According to r2SCAN+D3(BJ), sodium carbide in Immm has a mean electronic relative permittivity of 2.523 and a long-wavelength refractive index (mean over directions) of 1.588.

At the PBE level, a neutral Ge monovacancy in GeO<sub>4</sub>Si in Cmmm (24-atom supercell, elemental reference states) shows a defect formation energy of 10.33 eV.